DFT results

According to ωB97M-V/SMD//B3LYP-D4, the acid hydrolysis of the Si–C bond in Si(OH)₃-C(SiH₃)₃ (a cluster model of SiC or SiCO) by H₃O⁺ in aqueous solution (microsolvated by 3 extra waters, 1 mol/L etchant, associative route) (remark: this method missed its lab check; a structure keeps a stray imaginary mode; probably too high, as the hydronium must stay beside the bond) has an electronic energy change on forming the intermediate adduct from the isolated reactants of 21.3 kJ/mol.